Simulation summary

compound & symmetry & functional & result \\
\hline
MgZr3Rh2 & P4mm & r2SCAN & field gradient Vzz (Mg) 0.14 ×10²¹ V/m²; field gradient's asymmetry (Mg) 0.00; quadrupole coupling size (Mg) 0.670 MHz; highest NQR line (Mg) 0.201 MHz \\
La2CoAgN & P4/mmm & r2SCAN & field gradient Vzz (La) -23.6 ×10²¹ V/m²; field gradient's asymmetry (La) 0.12; quadrupole coupling size (La) 118 MHz; highest NQR line (La) 25.2 MHz; field gradient Vzz (Co) -7.18 ×10²¹ V/m²; field gradient's asymmetry (Co) 0.15 \\
Bi2CdO2Se2 & P4_2/nmc & r2SCAN & field gradient Vzz (O) -0.56 ×10²¹ V/m²; field gradient's asymmetry (O) 0.62; quadrupole coupling size (O) 0.348 MHz; highest NQR line (O) 0.098 MHz; field gradient Vzz (Se) -12.7 ×10²¹ V/m²; field gradient's asymmetry (Se) 0.19 \\
HfZrTiPd4As4 & Pm & r2SCAN & field gradient Vzz (Hf) -7.72 ×10²¹ V/m²; field gradient's asymmetry (Hf) 0.04; quadrupole coupling size (Hf) 629 MHz; highest NQR line (Hf) 135 MHz; field gradient Vzz (Zr) -3.37 ×10²¹ V/m²; field gradient's asymmetry (Zr) 0.01 \\
Sc2TiNiIr2Al3 & Amm2 & r2SCAN & field gradient Vzz (Sc) 2.48 ×10²¹ V/m²; field gradient's asymmetry (Sc) 0.70; quadrupole coupling size (Sc) 13.2 MHz; highest NQR line (Sc) 2.68 MHz; field gradient Vzz (Ti) 3.78 ×10²¹ V/m²; field gradient's asymmetry (Ti) 0.26 \\
C10H8CdN2O2S2 & P2_1/c & r2SCAN+rVV10 & field gradient Vzz (O) 25.8 ×10²¹ V/m²; field gradient's asymmetry (O) 0.27; quadrupole coupling size (O) 16.0 MHz; highest NQR line (O) 4.72 MHz; field gradient Vzz (S) 19.8 ×10²¹ V/m²; field gradient's asymmetry (S) 0.34 \\
La4Ag3Ga2 & P-3m1 & r2SCAN & field gradient Vzz (Ga) 2.90 ×10²¹ V/m²; field gradient's asymmetry (Ga) 0.00; quadrupole coupling size (Ga) 12.0 MHz; highest NQR line (Ga) 6.00 MHz \\
Ca5GeBi2 & Pnma & r2SCAN+rVV10 & field gradient Vzz (Ge) 8.09 ×10²¹ V/m²; field gradient's asymmetry (Ge) 0.70; quadrupole coupling size (Ge) 38.3 MHz; highest NQR line (Ge) 6.13 MHz; field gradient Vzz (Bi) 11.0 ×10²¹ V/m²; field gradient's asymmetry (Bi) 0.72 \\
Sr3MnAs3 & Pnma & r2SCAN+rVV10 & field gradient Vzz (Mn) 1.78 ×10²¹ V/m²; field gradient's asymmetry (Mn) 0.03; quadrupole coupling size (Mn) 14.2 MHz; highest NQR line (Mn) 4.26 MHz \\
MnZn2 & I4/mmm & r2SCAN & field gradient Vzz (Mn) 0.20 ×10²¹ V/m²; field gradient's asymmetry (Mn) 0.00; quadrupole coupling size (Mn) 1.57 MHz; highest NQR line (Mn) 0.472 MHz; field gradient Vzz (Zn) -1.16 ×10²¹ V/m²; field gradient's asymmetry (Zn) 0.00 \\
Mg3Rh3Ga2B & P-62m & r2SCAN & field gradient Vzz (Ga) 11.8 ×10²¹ V/m²; field gradient's asymmetry (Ga) 0.00; quadrupole coupling size (Ga) 48.9 MHz; highest NQR line (Ga) 24.4 MHz; field gradient Vzz (B) -0.52 ×10²¹ V/m²; field gradient's asymmetry (B) 0.00 \\
Ca2AuGe & P2_1/m & r2SCAN & field gradient Vzz (Ge) 4.87 ×10²¹ V/m²; field gradient's asymmetry (Ge) 0.88; quadrupole coupling size (Ge) 23.1 MHz; highest NQR line (Ge) 3.60 MHz \\